Computed values

* Sc4MgRh2Ga (space group R-3m): DFT (r2SCAN) electric field gradient Vzz at Ga 1.31 ×10²¹ V/m², η of the EFG at Ga 0.00, magnitude of CQ(Ga) 5.41 MHz, highest-frequency Ga NQR line 2.70 MHz
* cubic CrAu3 (space group Pm-3m, no. 221): DFT (r2SCAN) volume 17.1 Å³/atom
* tetragonal HfZr2Fe3 (space group P4/mmm, no. 123): DFT (r2SCAN) distance between the nearest hafnium and iron atoms 2.73 Å, distance between the nearest zirconium and iron atoms 2.75 Å
* triclinic Tl3WI2Br6 (space group P-1, no. 2): hybrid DFT (HSE06) theoretical direct gap Eg^dir 0.46 eV
* monoclinic C13H14ClN (space group P21, no. 4): r2SCAN+SOC VB spin splitting 0.00 meV, magnitude of the conduction-band spin splitting 0.00 meV
* monoclinic La2RhGe (space group P21/m, no. 11): DFT (r2SCAN) optical absorption per unit volume of a small spherical particle in water between 400 and 700 nm 15 μm²/μm³, optical absorption per unit volume of a small spherical particle in water between 700 and 1350 nm 5.8 μm²/μm³
* tetragonal Sr8ZnBi5 (space group I-4, no. 82): r2SCAN+rVV10 distance between the nearest strontium and bismuth atoms 3.34 Å, distance between the nearest strontium and zinc atoms 3.46 Å
* orthorhombic ferrous sulfite (FeSO3) (space group Pnma, no. 62): r2SCAN+U me* along c 4.1 mₑ, electron effective mass me* along the b direction 5.4 mₑ, me* along a 12 mₑ
* triclinic C7H8N2O8 (space group P-1, no. 2): r2SCAN+rVV10 shifted to the HSE06 gap index of refraction at 589 nm along a principal axis tilted 53° from a 1.52, index of refraction at 589 nm along a principal axis tilted 38° from a 1.81, principal index of refraction at λ = 589 nm with vibration direction 36° from c 1.91
* HgV2O6 (space group Pbca): DFT (r2SCAN) electron effective mass m* 3.80 mₑ
* BaMg4Ge2 (space group P42/mnm): DFT (r2SCAN) ħω_p 2.94 eV, rms electron group velocity at EF 4.63 ×10⁵ m/s, electrical resistivity times electron MFP 28.8 ×10⁻¹⁶ Ω m², minimum plasma frequency 2.57 eV, ωp,max 3.10 eV, ρλ product along the best axis 27.5 ×10⁻¹⁶ Ω m²
* Ba2Ag2NpS5 (space group C2/m): r2SCAN+rVV10 magnetic moment per atom 0.30 μB per atom